Computed values

Q: What does DFT-r2SCAN give for a V_O complex with 2 N replacing 2 neighboring O, near the a-HfO₂/a-In₂O₃ interface (at a depth of 0.6 Å in amorphous In₂O₃ from interface 1) (remark: one site in one model; one charge is only metastable; the glass itself may hold the carrier; a nearby site is lower; a lower state of another sort isn't counted; includes a wider rearrangement of the stack; an unsure charge correction; the same calculation in HSE06 missed its lab check)?
A: The Fermi level above the amorphous In₂O₃ VBM at which charge states +5 and +4 have equal formation energy is 1.88 eV.